- Cu3Al (space group Pmmm): GGA-PBEsol density of states within about 0.4 eV of the Fermi level 0.288 states/eV per atom
- Pt3Al (space group I4/mcm): GGA-PBEsol density of states within about 0.4 eV of the Fermi level 0.510 states/eV per atom
- ordered W0.5Mo0.5B2 (space group R3m), V_{Mo}^{0}, periodic cell with 24 atoms: LDA density of states within about 0.4 eV of the Fermi level 0.271 states/eV per atom
- Ta2W4C3N3 (space group Cm): r²SCAN density of states within about 0.4 eV of the Fermi level 0.167 states/eV per atom, energy of mixing from TaW2N3 and TaW2C3 in the Amm2 structure -182.2 meV/atom
- Li2Si (space group R-3m), Ag_{Li} (13-fold site), 25% Ag-doped: r²SCAN density of states within about 0.4 eV of the Fermi level 0.187 states/eV per atom
- MgPd5P (space group P4/mmm), Cd_{Mg}, 1 of 4 replaced: GGA-PBE density of states within about 0.4 eV of the Fermi level 0.327 states/eV per atom
- pyrite-type PtBi2 (space group Pa-3): rev-vdW-DF2 density of states within about 0.4 eV of the Fermi level 0.327 states/eV per atom
- ThPt2 (space group Fd-3m), Lu_{Th}, 1 of 8 replaced: AM05 density of states within about 0.4 eV of the Fermi level 0.668 states/eV per atom
- HfPt2Se3Te3 (space group P3m1), La_{Hf}, 1 of 4 replaced: optB88-vdW (remark: doubtful: the average over energy may be far from the value at the Fermi level itself, and can even change the other way) density of states within about 0.4 eV of the Fermi level 0.241 states/eV per atom
- vanadium diselenide (space group P-3m1), Sb_{Se}, +1.5% (0001) epitaxial strain, dopant fraction 1/16: r²SCAN density of states within about 0.4 eV of the Fermi level 0.519 states/eV per atom, largest spin moment on one atom 1.350 μB
- PdNi2 (space group P-3m1), Co_{Pd}, 25% Co-doped: GGA-PBE density of states within about 0.4 eV of the Fermi level 1.413 states/eV per atom, spin polarisation near the Fermi level -70.53 %, net spin moment of the cell 8.077 μB, largest spin moment on one atom 1.887 μB
- Ni4MnAl3 (space group Im-3m): WC (remark: not the ground state) density of states within about 0.4 eV of the Fermi level 0.596 states/eV per atom, spin polarisation near the Fermi level -26.28 %, largest spin moment on one atom 3.113 μB
- SrCu2O3 (space group Pmmn), N_{O} (6-fold site), 16.7% N-doped: GGA-PBE density of states within about 0.4 eV of the Fermi level 0.382 states/eV per atom
- W2Mo (space group Fmmm): GGA-PBEsol density of states within about 0.4 eV of the Fermi level 0.534 states/eV per atom
- cubic Laves phase ZrZn2, H_{i}^{0}, periodic cell with 24 atoms: GGA-PBE (remark: doubtful) density of states within about 0.4 eV of the Fermi level 0.872 states/eV per atom
- WGeSi (space group Cm), V_{Ge}^{0} (next to 2 Ge, 3 Si and 5 W), periodic cell with 36 atoms: r²SCAN density of states within about 0.4 eV of the Fermi level 0.290 states/eV per atom
- MgCuAl2 (space group Cmcm), neutral H interstitial, 32-atom cell: LDA density of states within about 0.4 eV of the Fermi level 0.256 states/eV per atom
- Ni4CuAuIn6 (space group Immm): GGA-PBE (remark: doubtful: the average over energy may be far from the value at the Fermi level itself, and can even change the other way) density of states within about 0.4 eV of the Fermi level 0.480 states/eV per atom
- Hf2CuAl3 (space group R-3m), V_{Al}^{0}, periodic cell with 24 atoms: GGA-PBE density of states within about 0.4 eV of the Fermi level 0.801 states/eV per atom
- Ti3CN2 (space group P-3m1): LDA density of states within about 0.4 eV of the Fermi level 0.362 states/eV per atom
- Zr5GaSn3 (space group P63/mcm): LDA density of states within about 0.4 eV of the Fermi level 0.573 states/eV per atom
- MnP-type platinum silicide, (010) slab, 9.1 Å thick film: GGA-PBE density of states within about 0.4 eV of the Fermi level 0.384 states/eV per atom
- Mo3VS7Se (space group Cm): r2SCAN+rVV10 density of states within about 0.4 eV of the Fermi level 0.242 states/eV per atom
- PtPdGeSi (space group Pmn21), Ga_{Ge}, 25% Ga-doped: GGA-PBEsol density of states within about 0.4 eV of the Fermi level 0.247 states/eV per atom